Computed values

According to ωB97X-D3(BJ), the protonolysis reaction SiH2Cl2(g) + H2(g) → SiH3Cl(g) + HCl(g) has a Si-H distance (new bond, first product) of 1.48 Å, a Mayer's bond order for the new silicon-hydrogen bond in the first-listed product of 0.95, a first product's Hirshfeld charge on silicon of 0.34 e, a distance between the newly bonded H and Cl atoms in the second product of 1.28 Å and a Mayer bond order (MBO) of the newly formed H–Cl bond in the second product of 0.99. According to r2SCAN+rVV10 on rescaled rev-vdW-DF2 geometries, a layer of atomic N on the Si/Ti-terminated C54-TiSi2(131) surface (axes a < b < c, 9.5 N atoms/nm²) (remark: the same calculation in rev-vdW-DF2 missed its lab check on pure metals; the layer reconstructs the surface, and other reconstructions may be lower) has a mean adsorption energy per N atom, N taken from gaseous NH3 minus 3/2 H2, negative if exothermic of -0.28 eV. According to HSE06 on r2SCAN geometries, an O atom (bonded to 2 In and 2 Zn; 3.09 Å from the defect) at an O vacancy holding two H (charge 0; as two H on metals; the missing O was bonded to 2 In and 2 Zn; nearest metals Zn at 2.0 Å, In at 2.1 Å, Zn at 2.5 Å, In at 2.7 Å and In at 3.4 Å) in amorphous In-Zn-O with In:Zn = 1:1 (remark: such values missed their lab check; a learned potential made the glass; the structure isn't a minimum in HSE06) has a ¹⁷O NMR quadrupolar coupling parameter C_Q of 3.26 MHz. At the DFT-HSE06 level, a pair made of substitutional Sn on the Ga site and substitutional Ca on the Ga site in beta-gallium sesquioxide (ground-state configuration in each charge state) (remark: the supercell may bias an open shell's anisotropy; it may have changed its form; not checked against measurements) shows a (+1/0) charge transition level above the VBM at -2% biaxial strain in the (001) plane of 0.509 eV. According to RPBE at r2SCAN's lattice, a pair made of substitutional Si on the Al site and substitutional La on the Al site in alpha-aluminum(III) oxide (C1 geometry, q = -1) has a mean separation of the defect's silicon atom from 3 neighbouring oxygen atoms of 1.714 Å. At the DD-PBE0 level, fluorine incorporated in place of oxygen in an amorphous oxide of In, Ga and Zn in the atomic ratio 5:1:3 (Fermi level at Ec, μ referenced to ½E[F2] and ½E[O2]) (remark: a learned potential made the glass; not checked against measurements; some sites trap no further electrons) shows a site-to-site standard deviation of the formation energy in charge state +1 of 0.37 eV. At the r2SCAN+rVV10 level, (10-10) cleavage of trigonal zirconium disulphide (ZrS2) (space group P-3m1, no. 164) (1T, interplanar spacing at the cut 1.06 Å, S outermost on both halves) (remark: on a k-mesh that may miss the band edges) shows a theoretical bandgap at a rigid opening displacement of 1.05 Å of 1.19 eV, a theoretical bandgap at a rigid opening displacement of 1.4 Å of 1.22 eV, a theoretical bandgap at a rigid opening displacement of 1.9 Å of 1.20 eV, a theoretical bandgap at a rigid opening displacement of 2.6 Å of 1.21 eV and a theoretical bandgap at a rigid opening displacement of 3.6 Å of 1.23 eV. According to r2SCAN-D4//ωB97X-D3(BJ), AlF3 + GeH2 → Al(GeH2F)F2 (insertion, gas phase) (remark: a species has a lower isomer) has a 298 K reaction enthalpy of -78.9 kJ/mol. According to DFT-HSE06, a F interstitial defect in cubic ordered Ga0.875Al0.125As (space group F-43m, no. 216) (ordered alloy, elemental reference states for all atomic chemical potentials) (remark: a lower state may be missing; not checked against measurements) has a formation energy (EF = Eg/2) of -2.50 eV, a defect charge state q (EF at midgap) of -1 e, a formation energy E_f of the defect with charge +1 for a Fermi level at the top of the valence band of -2.10 eV and a formation energy E_f of the defect with charge -1 for a Fermi level at the top of the valence band of -1.76 eV. According to DFT-PBEsol, the band of the rock of NH2 bonded to two Si (one mode per cell) at the reacting site after the step N-MoF5* + N2H4 → N-MoF4(NHNH2)* + HF (earlier: MoF6 binds at N-H and loses F as HF; one surface proton had also moved) on NH2/NH-terminated β-Si3N4(0001) (6.0 NH2 nm⁻², 6.0 NH nm⁻²) (cell covering 1.5 square nanometres) (remark: such values missed their lab check in r2SCAN+rVV10; the product may have lower forms; less sure, as it couples to atoms that were held) has a harm. freq. of 791 cm-1. At the DFT-r2SCAN level, a Ga atom (bonded to 4 O; 3.71 Å from the defect) (the higher in shift of 2 such) at interstitial H (charge +1; as a hydroxyl; nearest metals Ga at 2.5 Å, Ga at 2.6 Å, In at 2.8 Å, Ga at 2.8 Å and In at 2.9 Å) in amorphous In-Ga-O with In:Ga = 1:5 (remark: not checked against measurements; a learned potential made the glass; without the cell's charged background, about 0.2 eV higher per unit of positive charge; with the core hole its sign may differ) shows a ΔEB(Ga 1s, initial state) with respect to the pristine-film Ga average of 0.41 eV and an initial-state chemical shift of the Ga 1s XPS binding energy from the same atom's defect-free value of 0.03 eV. At the binary-encounter-Bethe (BEB) theory on G0W0 levels//ωB97X-D3(BJ) level, gaseous PEt2 (name: diethylphosphorus) (remark: not checked against measurements) shows an electron impact energy at maximum σ_ion of 67 eV. According to DD-PBE0 on HSE06 geometries, substitutional Mn on the B site in cubic boron nitride (BN) (space group F-43m, no. 216) (charge 0, spin 2, about D2d symmetry, nucleus: B with 4 N at 1.54 to 1.58 Å, 2.6 Å from the atom with the most spin, mean of 8 alike) (remark: the ground state is unsure; the sign means little, as η is near 1) has a ¹¹B quadrupolar coupling constant CQ of -0.24 MHz. At the r2SCAN+rVV10 level, the reaction Ti(NMe2)3* → Ti(NMe2)2* + NMe2* (further dissociation; following Ti(NMe2)4 → Ti(NMe2)3* + NMe2*; the grafted Ti is bonded to three Co of the surface) on bare Co(0001) facet (cell cross-section 0.84 nm² parallel to the surface) shows a TS bond length of the Ti–N bond that is cleaved of 3.41 Å and a lower bound on the magnitude of the imaginary frequency at the transition state of 92 cm-1. At the ωB97X-D3(BJ) level, the prereaction complex for the insertion NiCl2(g) + SiF2(g) → Ni(SiClF2)Cl(g) (spin triplet) shows an entropy with respect to the infinitely separated reactants (298 K, 1 bar) of -144.6 J/(mol K), a Ni···F separation in the additional bonding contact between the reactants of 2.12 Å, a MBO(Ni–F) for the additional bond between reactants 1 and 2 of 0.24, a sum of Hirshfeld atomic charges Σq over the fragment from reactant 1 of 0.05 e and an α minus β electron population on the first reactant's atoms of 1.93. According to DFT (LDA), layered hexagonal (held flat) AlN with Zn on 16.7% of the cation sites and Hf on 16.7% of the cation sites (clamped to the wurtzite phase's (0001) plane at +3% biaxial strain, one quasi-random Al32Zn8Hf8N48 cell) (remark: not checked against measurements) has an energy above the wurtzite film of 119.6 meV per formula unit. According to ωB97M-V/SMD//B3LYP-D4, the intermediate state in Sc-N bond cleavage by HF(aq) in ScN modeled as the cluster ScCl2(H2O)-NHSc(OH)2(H2O) (3 further explicit waters, etchant at 1 mol/L, a path on which the metal first binds the new group; at this point: with the bond whole and a new group other than water on the metal) has a WBI of the Sc–N bond to the leaving group of 0.51, a q_IAO(central Sc) of 1.18 e, an IAO charge q(N) of the leaving atom of -0.99 e and a bond order (Wiberg) of the new Sc–F linkage of 0.52. At the r2SCAN on r2SCAN+rVV10 geometries level, a B atom (bonded to 3 Cl, and to O of the surface) of intact adsorbed BCl3 on hydroxylated monoclinic HfO2(001), with 7.6 bridging OH per nm² (coverage 0.95 per nm²) shows an initial-state Bader charge of B (no core hole) of 2.13 e, a final-state Bader charge of B, including the core-hole charge of 1.04 e and a gain in QTAIM electron population of the adsorbate due to the core hole (exaggerates the charge transfer) of 0.47. According to rev-vdW-DF2, a single Ti adatom on bare NiAl(110) (remark: the same calculation in r2SCAN+rVV10 missed its lab check on barriers) has a minimum activation energy for surface diffusion by hopping of 0.463 eV and a hopping diffusion barrier E_hop along the next-easiest direction after the easiest of 0.702 eV. At the DFT-HSE06 level, interstitial Cl in ferroelectric LiTaO3 (space group R3c) (remark: a lower state may be missing; the guest may have taken a host atom's site; an unsure finite-size correction; the host's gap is unsure; this method missed its lab check) shows an E(+5/+3) - E_VBM of 1.33 eV and an E_CBM - E(+5/+3) of 4.09 eV. According to HISS, a near-interface V_Ga at the Al2O3/In0.5Ga0.5As(001) interface, As-terminated (site 5.4 Å inside In0.5Ga0.5As from interface 1, where the upper (001) face of In0.5Ga0.5As, terminated by As, meets Al2O3, with 4 As nearest neighbours) (remark: one site in one model; shallow levels aren't counted; the defect moves or rebonds away from this site) has an energetically favoured charge state with EF at the top of the In0.5Ga0.5As valence band of 3 e and a stable charge q at the In0.5Ga0.5As conduction-band edge Fermi level position of -3 e. According to DFT-PBEsol, amorphous-phase Ru50W50 (quenched from the melt) (remark: a learned potential made the glass) has a density d of 15.9 g cm⁻³. According to DFT-PBEsol, Bi/Al(111) surface alloy with 0.25 ML Bi in the top layer (remark: the added element's arrangement is assumed) has an E_vac − EF of 4.11 eV. According to DFT-HSE06, substitutional Br on the O site in bixbyite diindium trioxide (space group Ia-3, no. 206) (charge +2, spin 1/2, about C1 symmetry, nucleus: In with 4 O at 2.05 to 2.13 Å and 1 Br at 2.48 Å, 2.54 Å from the atom with the most spin) (remark: the isotropic part lacks core polarization) has a ¹¹⁵In isotropic hyperfine constant of -16.0 MHz and a ¹¹⁵In dipolar hyperfine coupling T (A∥ = A_iso + 2T) of -2.25 MHz.